First-principles data

We ran DFT-PBE on an atomically thin sheet of Mo3Se5S (in-plane ε_xx = ε_yy = +1.5%) and found that its mean distance to the closest neighbouring atom is 2.494 Å, its thickness between the outermost atoms is 3.358 Å, its minimum first-shell distance around Mo is 2.421 Å and its longest Mo–X distance (X = first-shell neighbor) is 2.557 Å. When VTiPb2Se6 [Pmm2] is calculated with DFT (LDA), the density of states at the Fermi level is 0.296 states/eV per atom, the spin polarization P close to the Fermi level is 65.00 % and the largest single-site spin moment (m_max) is 0.883 Bohr magnetons. When Sn2SrCaO6 [P4/mmm] is calculated with DFT (LDA), the m_e* is 0.21 mₑ. When PdMn3K2O6 [R-3m] is calculated with DFT (r2SCAN), the magnetic moment is 0.91 Bohr magnetons per atom. We ran DFT-PBEsol on HgMgSeTe [R3m] (remark: without LO-TO splitting) and found that its ω_max(Γ) is 248 1/cm. We ran DFT-PBE on Li2SbNbO6 [R3] and found that its volumetric mass density is 5.028 g/cc, its mean distance to the closest neighbouring atom is 1.977 Å, its unit cell dimension a is 5.185 Å, its cell parameter along the c axis is 13.81 Å and its average distance from the Sb site to its 6 nearest neighbors is 2.007 Å. When PtSnS2Se2 [P2/m] is calculated with optB88-vdW, the volume per atom is 23.3 A^3/atom. We ran DFT-PBE on HfTiSe4 [Imma] and found that its formation energy is -1.26 eV/atom. When In2TeS [Fmmm] (biaxially strained by -0.8% in the (001) plane) is calculated with DFT-PBEsol, the volume per atom is 27.5 A^3/atom. We ran DFT (r2SCAN) on Sn6Mn6Mg [P6/mmm] (without spin polarization) and found that its volume per atom is 16.2 A^3/atom. We ran PW91 on ZrHfCN [Cm] (+3% biaxial strain in the (010) plane) and found that its density of states within about 0.2 eV of the Fermi energy is 0.264 states/eV per atom. We ran DFT-PBEsol on CdGePAs [R3m] and found that its unit cell dimension a is 4.070 Å, its cell parameter along the c axis is 20.18 Å, its volumetric mass density is 5.006 g/cc and its mean distance to the closest neighbouring atom is 2.447 Å.